Computed values

PBEsol gives V substituting for Cr in CrRh2Sn (P4/mmm) (1 in 8) a density of states within about 0.4 eV of the Fermi energy of 0.807 states/eV per atom, a spin polarization near the Fermi level of 53.82 %, a total spin moment per cell of 26.71 μ_B and a highest spin magnetic moment among all atomic sites of 3.234 μ_B.